Computed values

According to PBEsol + Boltzmann transport with a constant mean free path, V2Al5Ge5 (Cmcm) (r2SCAN structure, axes a < c < b) (remark: not checked against measurements) has a transverse orbital magnetoresistance Δρ/ρ (averaged over three axes, with field times mean free path at 100 T nm) of 2.4 %, a transverse orbital magnetoresistance Δρ/ρ (averaged over three axes, with field times mean free path at 1000 T nm) of 58 %, a longitudinal orbital magnetoresistance Δρ/ρ (averaged over three axes, with field times mean free path at 100 T nm) of 0.80 % and a longitudinal orbital magnetoresistance Δρ/ρ (averaged over three axes, with field times mean free path at 1000 T nm) of 13 %.

At the r²SCAN + spin-orbit coupling + Boltzmann transport with a constant mean free path level, SnNbS2 (tin niobium sulfide) (P63/mmc) (at the r2SCAN equilibrium geometry) (remark: not checked against measurements) shows a transverse orbital magnetoresistance Δρ/ρ (averaged over three axes, with field times mean free path at 100 T nm) of 1.5 %, a transverse orbital magnetoresistance Δρ/ρ (averaged over three axes, with field times mean free path at 1000 T nm) of 27 %, a longitudinal orbital magnetoresistance Δρ/ρ (averaged over three axes, with field times mean free path at 100 T nm) of 0.17 % and a longitudinal orbital magnetoresistance Δρ/ρ (averaged over three axes, with field times mean free path at 1000 T nm) of 1.4 %.

At the LAK + Boltzmann transport with a constant mean free path level, intermetallic Lu2Ni2Al (Immm) (structure optimized with r2SCAN, axes chosen so that c > b > a) (remark: not checked against measurements) shows a transverse orbital magnetoresistance Δρ/ρ (averaged over three axes, with field times mean free path at 100 T nm) of 1.8 %, a transverse orbital magnetoresistance Δρ/ρ (averaged over three axes, with field times mean free path at 1000 T nm) of 44 %, a longitudinal orbital magnetoresistance Δρ/ρ (averaged over three axes, with field times mean free path at 100 T nm) of 0.94 % and a longitudinal orbital magnetoresistance Δρ/ρ (averaged over three axes, with field times mean free path at 1000 T nm) of 20 %.

According to PBEsol + Boltzmann transport with a constant mean free path, intermetallic LaGa2 (P6/mmm) (at the r2SCAN equilibrium geometry) (remark: not checked against measurements; the lattice has imaginary phonons at 295 K in one or more functionals) has a transverse orbital magnetoresistance Δρ/ρ (averaged over three axes, with field times mean free path at 100 T nm) of 0.63 %, a transverse orbital magnetoresistance Δρ/ρ (averaged over three axes, with field times mean free path at 1000 T nm) of 24 %, a longitudinal orbital magnetoresistance Δρ/ρ (averaged over three axes, with field times mean free path at 100 T nm) of 0.30 % and a longitudinal orbital magnetoresistance Δρ/ρ (averaged over three axes, with field times mean free path at 1000 T nm) of 14 %.

At the PBEsol + Boltzmann transport with a constant mean free path level, intermetallic BaMg2Sn2 (P4/nmm) (at the r2SCAN equilibrium geometry) (remark: not checked against measurements) shows a transverse orbital magnetoresistance Δρ/ρ (averaged over three axes, with field times mean free path at 100 T nm) of 5.3 %, a transverse orbital magnetoresistance Δρ/ρ (averaged over three axes, with field times mean free path at 1000 T nm) of 130 %, a longitudinal orbital magnetoresistance Δρ/ρ (averaged over three axes, with field times mean free path at 100 T nm) of 1.5 % and a longitudinal orbital magnetoresistance Δρ/ρ (averaged over three axes, with field times mean free path at 1000 T nm) of 9.5 %.

According to PBEsol + Boltzmann transport with a constant mean free path, hexagonal NiSb (at the r2SCAN equilibrium geometry) (remark: not checked against measurements) has a transverse orbital magnetoresistance Δρ/ρ (averaged over three axes, with field times mean free path at 100 T nm) of 0.73 %, a transverse orbital magnetoresistance Δρ/ρ (averaged over three axes, with field times mean free path at 1000 T nm) of 25 %, a longitudinal orbital magnetoresistance Δρ/ρ (averaged over three axes, with field times mean free path at 100 T nm) of 0.45 % and a longitudinal orbital magnetoresistance Δρ/ρ (averaged over three axes, with field times mean free path at 1000 T nm) of 10 %.

According to HSE06 + Boltzmann transport with a constant mean free path, Cu2TiAl (Fm-3m) (r2SCAN structure) (remark: not checked against measurements) has a transverse orbital magnetoresistance Δρ/ρ (averaged over three axes, with field times mean free path at 100 T nm) of 0.16 %, a transverse orbital magnetoresistance Δρ/ρ (averaged over three axes, with field times mean free path at 1000 T nm) of 9.4 %, a longitudinal orbital magnetoresistance Δρ/ρ (averaged over three axes, with field times mean free path at 100 T nm) of 0.25 % and a longitudinal orbital magnetoresistance Δρ/ρ (averaged over three axes, with field times mean free path at 1000 T nm) of 14 %.

According to HSE06 + Boltzmann transport with a constant mean free path, CaNiGe2 (calcium nickel germanide) (Cmcm) (r²SCAN geometry, c < a < b setting) (remark: not checked against measurements) has a transverse orbital magnetoresistance Δρ/ρ (averaged over three axes, with field times mean free path at 100 T nm) of 1.8 %, a transverse orbital magnetoresistance Δρ/ρ (averaged over three axes, with field times mean free path at 1000 T nm) of 37 %, a longitudinal orbital magnetoresistance Δρ/ρ (averaged over three axes, with field times mean free path at 100 T nm) of 0.82 % and a longitudinal orbital magnetoresistance Δρ/ρ (averaged over three axes, with field times mean free path at 1000 T nm) of 13 %.

According to r²SCAN + spin-orbit coupling + Boltzmann transport with a constant mean free path, intermetallic Na3AgIn2 (Fd-3m) (at the r2SCAN equilibrium geometry) (remark: not checked against measurements) has a transverse orbital magnetoresistance Δρ/ρ (averaged over three axes, with field times mean free path at 100 T nm) of 4.4 %, a transverse orbital magnetoresistance Δρ/ρ (averaged over three axes, with field times mean free path at 1000 T nm) of 61 %, a longitudinal orbital magnetoresistance Δρ/ρ (averaged over three axes, with field times mean free path at 100 T nm) of 2.5 % and a longitudinal orbital magnetoresistance Δρ/ρ (averaged over three axes, with field times mean free path at 1000 T nm) of 29 %.

At the LAK + Boltzmann transport with a constant mean free path level, Lu2Pd2Pb (P4/mbm) (r2SCAN structure) (remark: not checked against measurements) shows a transverse orbital magnetoresistance Δρ/ρ (averaged over three axes, with field times mean free path at 100 T nm) of 1.5 %, a transverse orbital magnetoresistance Δρ/ρ (averaged over three axes, with field times mean free path at 1000 T nm) of 37 %, a longitudinal orbital magnetoresistance Δρ/ρ (averaged over three axes, with field times mean free path at 100 T nm) of 0.64 % and a longitudinal orbital magnetoresistance Δρ/ρ (averaged over three axes, with field times mean free path at 1000 T nm) of 9.3 %.

At the PBEsol + Boltzmann transport with a constant mean free path level, Li2BaMg2Si2 (lithium barium magnesium silicide) (R-3m) (at the r2SCAN equilibrium geometry) (remark: not checked against measurements; it has a gap, or nearly one, in some functional, so may be no metal) shows a transverse orbital magnetoresistance Δρ/ρ (averaged over three axes, with field times mean free path at 100 T nm) of 2.2 %, a transverse orbital magnetoresistance Δρ/ρ (averaged over three axes, with field times mean free path at 1000 T nm) of 99 %, a longitudinal orbital magnetoresistance Δρ/ρ (averaged over three axes, with field times mean free path at 100 T nm) of 0.73 % and a longitudinal orbital magnetoresistance Δρ/ρ (averaged over three axes, with field times mean free path at 1000 T nm) of 18 %.

At the LAK + Boltzmann transport with a constant mean free path level, Cu5Sn2S7 (copper tin sulfide) (C2) (r²SCAN geometry, b < c < a setting) (remark: not checked against measurements) shows a transverse orbital magnetoresistance Δρ/ρ (averaged over three axes, with field times mean free path at 100 T nm) of 1.5 %, a transverse orbital magnetoresistance Δρ/ρ (averaged over three axes, with field times mean free path at 1000 T nm) of 37 %, a longitudinal orbital magnetoresistance Δρ/ρ (averaged over three axes, with field times mean free path at 100 T nm) of 0.90 % and a longitudinal orbital magnetoresistance Δρ/ρ (averaged over three axes, with field times mean free path at 1000 T nm) of 22 %.

According to HSE06 + Boltzmann transport with a constant mean free path, filled beta-Mn-type Pt2Mo3N (at the r2SCAN equilibrium geometry) (remark: not checked against measurements) has a transverse orbital magnetoresistance Δρ/ρ (averaged over three axes, with field times mean free path at 100 T nm) of 3.2 %, a transverse orbital magnetoresistance Δρ/ρ (averaged over three axes, with field times mean free path at 1000 T nm) of 120 %, a longitudinal orbital magnetoresistance Δρ/ρ (averaged over three axes, with field times mean free path at 100 T nm) of 1.0 % and a longitudinal orbital magnetoresistance Δρ/ρ (averaged over three axes, with field times mean free path at 1000 T nm) of 14 %.

At the r²SCAN + Boltzmann transport with a constant mean free path level, beta-PbLi (at the r2SCAN equilibrium geometry) (remark: not checked against measurements; the lattice has imaginary phonons at 295 K in one or more functionals) shows a transverse orbital magnetoresistance Δρ/ρ (averaged over three axes, with field times mean free path at 100 T nm) of 1.9 %, a transverse orbital magnetoresistance Δρ/ρ (averaged over three axes, with field times mean free path at 1000 T nm) of 35 %, a longitudinal orbital magnetoresistance Δρ/ρ (averaged over three axes, with field times mean free path at 100 T nm) of 0.59 % and a longitudinal orbital magnetoresistance Δρ/ρ (averaged over three axes, with field times mean free path at 1000 T nm) of 9.6 %.

At the r²SCAN + spin-orbit coupling + Boltzmann transport with a constant mean free path level, Li4Ba3Sb4 (lithium barium antimonide) (Immm) (structure optimized with r2SCAN, axes chosen so that c > b > a) (remark: not checked against measurements; without dispersion, so weakly bound layers or chains may lie too far apart; its Fermi surface is small, so slight doping could change this greatly; it has a gap, or nearly one, in some functional, so may be no metal) shows a transverse orbital magnetoresistance Δρ/ρ (averaged over three axes, with field times mean free path at 100 T nm) of 4.6 %, a transverse orbital magnetoresistance Δρ/ρ (averaged over three axes, with field times mean free path at 1000 T nm) of 230 %, a longitudinal orbital magnetoresistance Δρ/ρ (averaged over three axes, with field times mean free path at 100 T nm) of 0.16 % and a longitudinal orbital magnetoresistance Δρ/ρ (averaged over three axes, with field times mean free path at 1000 T nm) of 2.3 %.

According to HSE06 + Boltzmann transport with a constant mean free path, AuCu3-type Pd3Sc (at the r2SCAN equilibrium geometry) (remark: not checked against measurements) has a transverse orbital magnetoresistance Δρ/ρ (averaged over three axes, with field times mean free path at 100 T nm) of 0.27 %, a transverse orbital magnetoresistance Δρ/ρ (averaged over three axes, with field times mean free path at 1000 T nm) of 15 %, a longitudinal orbital magnetoresistance Δρ/ρ (averaged over three axes, with field times mean free path at 100 T nm) of 0.17 % and a longitudinal orbital magnetoresistance Δρ/ρ (averaged over three axes, with field times mean free path at 1000 T nm) of 8.6 %.